First-principles data

formula; symmetry; theory; Fermi level position above the valence band edge at 300 K [eV]; log₁₀ of the hole density p (cm⁻³) at 300 K; common logarithm of the number of dissolved acceptor impurity atoms per cubic centimetre
orthorhombic Pb5Zr2Ti3O15; #25; py-sc-fermi, on r2SCAN's energies with HSE06's band edges; 0.89; 4.4; 20.4